Computed values

## Ag<sub>2</sub>SnTe<sub>3</sub> (No. 43), (010) surface, thickness t = 6.8 Å
HISS results
E<sub>vac</sub> − E<sub>VBM</sub>: 5.42 eV

## BaCuAs (No. 109), (110) surface, thickness t = 7.8 Å
PBEsol results
E<sub>vac</sub> − E<sub>VBM</sub>: 3.37 eV

## Cs<sub>5</sub>HF<sub>4</sub> (No. 87), (110) surface, thickness t = 6.7 Å
optPBE-vdW results
E<sub>vac</sub> − E<sub>VBM</sub>: 3.38 eV

## Rb<sub>2</sub>GeBr<sub>2</sub>I<sub>2</sub> (No. 139), (001) surface, thickness t = 9.1 Å
TM results
E<sub>vac</sub> − E<sub>VBM</sub>: 4.69 eV

## Rb<sub>2</sub>AgRhCl<sub>6</sub>, (10-10)-cut slab, slab thickness of about 12 Å, indexed in the ordered cell, Rb atoms nearest the surface replaced with K
HISS results
E<sub>vac</sub> − E<sub>VBM</sub>: 6.68 eV

## SnPtO4 (I41md), (110) surface, 4.6 Å film
LDA results
E<sub>vac</sub> − E<sub>VBM</sub>: 6.80 eV

## EuSnF<sub>7</sub> (No. 4), (100) surface, thickness t = 11.8 Å
HSE06 results
E<sub>vac</sub> − E<sub>VBM</sub>: 10.77 eV

## Zr<sub>2</sub>NiS<sub>4</sub> (No. 8), (010) surface, thickness t = 5.5 Å
LDA results
E<sub>vac</sub> − E<sub>VBM</sub>: 4.67 eV

## CdAs<sub>2</sub> (No. 33), (100) surface, thickness t = 10.3 Å
LDA results
E<sub>vac</sub> − E<sub>VBM</sub>: 4.79 eV

## Li<sub>2</sub>O (No. 136), (001) surface, thickness t = 13.8 Å
PBEsol results
E<sub>vac</sub> − E<sub>VBM</sub>: 4.89 eV

## Ra<sub>2</sub>PbTeO<sub>6</sub> (No. 225), (110) surface, thickness t = 6.2 Å
r²SCAN results
E<sub>vac</sub> − E<sub>VBM</sub>: 5.24 eV

## ordered Sr<sub>0.2</sub>Ca<sub>0.8</sub>S (No. 12), (100) surface, thickness t = 11.6 Å
r²SCAN+D3(BJ) results
E<sub>vac</sub> − E<sub>VBM</sub>: 4.68 eV